Calculated properties

DFT (r2SCAN) predicts that Zr$_{3}$Th$_{2}$Si$_{4}$ (P2$_{1}$/c, monoclinic) has a ρ of 7.42 g cm⁻³, a decomposition energy ΔE$_{d}$ (compound minus competing phases) of -46 meV per atom, an energy of cohesion of 6.20 eV atom⁻¹ and a DOS at the Fermi level of 0.66 per eV per atom.
hybrid DFT (HSE06) predicts that HgAs2O6 (P-31m) has a calculated VBM–CBM gap of 2.64 eV.
r2SCAN, with a core hole predicts that Ir$_{6}$Sr$_{4}$O$_{19}$ (I23, cubic) (element: O) has a mean O 1s BE (with core hole) of 528.70 eV and a ΔE$_{B}$ of O 1s (max − min over sites) of 1.70 eV.
an optimally tuned hybrid (PBE-based) predicts that AlInAg$_{2}$Se$_{4}$ (I-4, tetragonal) has a short-range HFX fraction α$_{SR}$ (tuned) of 32.8 % and a mean-square spread of the Wannier orbital chosen for optimal tuning of 2.37 Å².
r2SCAN+rVV10 predicts that Sc2GeTe4 (C2/m) has a shear elastic modulus of 25 GPa and an E of 63 GPa.
DFT (r2SCAN) gives a (010)-oriented alpha-NaSbS$_{2}$ surface a VBM depth below vacuum of 4.72 eV.
DFT (r2SCAN) predicts that ZnO has a ρ of 5.72 g cm⁻³ and an energy of cohesion of 3.79 eV atom⁻¹. Measurements on it find a density of 5606 kg/m³ (hexagonal, 293 K) and a cohesive energy of 3.78 eV per atom (heats of formation).
DFT (r2SCAN) predicts that TmPt3Si2 (Imma, no. 74) has an enthalpy of formation of -0.92 eV atom⁻¹.
DFT (r2SCAN) gives a (010)-oriented Zr$_{2}$MgN$_{3}$ surface (Pnma, orthorhombic) a γ$_{surf}$ of 1.43 J m⁻².
RPBE gives a (110)-oriented L10 AlTi surface a *OH adsorption energy ΔE from RPBE of -0.96 eV, a RPBE adsorption energy of Cl of -1.46 eV and a ΔE_Cl* − ΔE_OH* from RPBE of -0.505 eV.
r2SCAN+rVV10 predicts that a (111)-oriented Er$_{2}$SrSe$_{4}$ surface (P2/m, monoclinic) has a γ$_{surf}$ of 0.54 J m⁻².
DFT (r2SCAN) predicts that AlGa$_{7}$Gd$_{24}$O$_{48}$ (Cm, monoclinic) has a shear elastic modulus of 62 GPa and an E of 164 GPa.
r2SCAN+rVV10 predicts that BiDyBr$_{6}$ (C2, monoclinic) has a V/N of 34.7 Å^3/atom.
RPBE predicts that a (110)-oriented B2 RhFe surface (Pm-3m, cubic) has a RPBE adsorption energy of O of -0.071 eV.
derived from a search for surface states (r2SCAN+rVV10) predicts that CdSiN$_{2}$ (Pna2$_{1}$, orthorhombic) has a fraction of the bulk semilocal band gap retained at the surface of 76 %.
the study of a defect (r2SCAN+rVV10, against HSE06's band edges) predicts that interstitial hydrogen (H$_\text{i}$) in AlCa$_{3}$As$_{3}$ (Pnma, orthorhombic) has a defect formation energy for a midgap Fermi level, minimized over the allowed atomic chemical potentials of 1.28 eV.